Q: What does r2SCAN meta-GGA give for MgZr4Co5 [P4/mmm]?
A: The formation energy from the elements is -0.23 eV atom⁻¹.

Task: estimate the r2SCAN+U result for CsCrP2O7 [P2_1/c].
Answer: formation energy from the elements -2.55 eV atom⁻¹

Task: estimate the r2SCAN meta-GGA result for Cs4CaCd3F12 [Im-3m].
Answer: formation energy from the elements -2.98 eV atom⁻¹

Task: estimate the r2SCAN meta-GGA result for Sr2AgAu6Ga [C2/m].
Answer: formation energy from the elements -0.48 eV atom⁻¹

Task: estimate the r2SCAN meta-GGA result for Ru5Rh [Cm].
Answer: formation energy from the elements 0.00 eV atom⁻¹

Q: What does r2SCAN meta-GGA give for Na2CaPd2O6 [C2/m]?
A: The formation energy from the elements is -1.41 eV atom⁻¹.

Q: What does r2SCAN+rVV10 give for RbBCl4 [P-42_1c]?
A: The formation energy from the elements is -1.61 eV atom⁻¹.
In the lab, RbBCl4 (phase not stated) shows a formation enthalpy of -220.7 kcal/mol, or -1.595 eV/atom.

Task: estimate the r2SCAN meta-GGA result for YHfCu4 [P4/mmm].
Answer: formation energy from the elements -0.13 eV atom⁻¹

Task: estimate the r2SCAN+rVV10 result for Ba8As4OF2 [I4/mmm].
Answer: formation energy from the elements -2.11 eV atom⁻¹

Task: estimate the r2SCAN meta-GGA result for Cs5Cd2Tl11 [Amm2].
Answer: formation energy from the elements -0.18 eV atom⁻¹

Q: What does r2SCAN+rVV10 give for CsNaSbCl6 [P312]?
A: The formation energy from the elements is -1.53 eV atom⁻¹.

Q: What does r2SCAN meta-GGA give for TmCo2Ge2 [I4/mmm]?
A: The formation energy from the elements is -0.54 eV atom⁻¹.

Q: What does r2SCAN meta-GGA give for ZrTaFe [Amm2]?
A: The formation energy from the elements is -0.04 eV atom⁻¹.

Task: estimate the r2SCAN meta-GGA result for HfAu6Al [C2/m].
Answer: formation energy from the elements -0.34 eV atom⁻¹

Task: estimate the r2SCAN meta-GGA result for Be2B24C [C222].
Answer: formation energy from the elements -0.14 eV atom⁻¹

Q: What does r2SCAN meta-GGA give for LiTl(CO3)2 [R-3]?
A: The formation energy from the elements is -1.47 eV atom⁻¹.